Calculated properties

We ran PBEsol ΔSCF on r2SCAN+rVV10 geometries on an O atom (in C3H6O2; bonded to H and C) of reacted EtCOOH (inserted into a surface Si-Si bond) on hydrogen-passivated Si(100)-2×1 surface with a single H on every dimer atom (surface coverage 0.85 nm⁻²) (remark: other products may be lower) and found that its O 1s core ionization energy (relative to the vacuum level of the surface with no adsorbate, calibrated using one experimental peak) is 537.54 eV. When a surface O atom (bonded to H and Si, and to Hf of the adsorbate; level with the adsorbate-free surface's top heavy atom) beside the adsorbed product of the step O-HfCl3* + H2O → O-HfCl2(OH)* + HCl (earlier: HfCl4 binds at O-H and loses Cl as HCl) on (101)-oriented α-cristobalite SiO2 with a single-silanol surface concentration of 4.9 × 10¹⁴ cm⁻² (surface coverage 0.61 nm⁻²) is calculated with r2SCAN ΔSCF on r2SCAN+rVV10 geometries (remark: its lab check passed, but had no case like this; the product may have lower forms), the O 1s core ionization energy (relative to the vacuum level of the surface with no adsorbate, calibrated using one experimental peak) is 539.78 eV, the ΔE_B(O 1s) relative to the substrate line is 1.81 eV, the O 1s CLS in the initial-state approximation, relative to the substrate peak is 1.56 eV and the O 1s core-level shift from the substrate line (final-state part only) is 0.25 eV. When hydroxylated monoclinic HfO2(-111), with 2.3 terminal OH, 2.3 bridging OH and 2.3 H2O per nm² is calculated with r2SCAN ΔSCF on r2SCAN+rVV10 geometries (remark: its lab check passed, but had no case like this), the O 1s core-electron binding energy (CEBE) in the slab interior at ~5 Å depth, referred to vacuum and anchored to one measured line is 534.74 eV. When a surface O atom (bonded to 3 Al, and to P of the adsorbate; level with the adsorbate-free surface's top heavy atom; one of 3 alike) beside reacted PCl3 (split into P (on O) and 3 × Cl (on Al)) on pristine α-Al2O3(0001) (surface coverage 0.73 nm⁻²) is calculated with r2SCAN ΔSCF on r2SCAN+rVV10 geometries (remark: its lab check passed, but had no case like this; other products may be lower), the O 1s core ionization energy (relative to the vacuum level of the surface with no adsorbate, calibrated using one experimental peak) is 537.34 eV, the ΔE_B(O 1s) relative to the substrate line is 2.00 eV, the O 1s CLS in the initial-state approximation, relative to the substrate peak is 2.15 eV and the O 1s core-level shift from the substrate line (final-state part only) is -0.15 eV.